DFT results

| formula | symmetry | functional | result | experiment |
|---|---|---|---|---|
| AgCuS | Cmcm | r2SCAN+rVV10 | energy of formation -0.2 eV/atom | - |
| FeN4 | P-1 | r2SCAN | calculated band gap 0.0 eV | - |
| In2SCl3 | R-3m | r2SCAN+rVV10 | net moment 0.0 μB/atom | - |
| Na2SbBr4 | I4/mmm | PBE | net moment 0.0 μB/atom | - |
| MgSb | P6_3/mmc | r2SCAN | share of sunlight that a flat surface absorbs 35 %; plasmonic quality −ε1/ε2 at 250 nm 0.46; reflectance at 250 nm 51 %; transmittance of daylight through a film 10 nm thick 66 %; contrast of the reflectance between polarisations at 250 nm 9 points; ratio of the second-greatest to the greatest of the three principal plasma energies 0.69 | - |
| KLiSiF6 | F-43m | r2SCAN, of the electrons alone, at long wavelengths | birefringence 0.000; refractive index 1.379 | - |
| RbNa3Mg4F12 | Cmcm | r2SCAN, of the electrons alone, at long wavelengths | refractive index 1.401; birefringence 0.000 | - |
| Cs2Te | Pnma | r2SCAN | energy of formation -1.2 eV/atom | formation enthalpy = -361.42 kJ/mol (solution calorimetry) |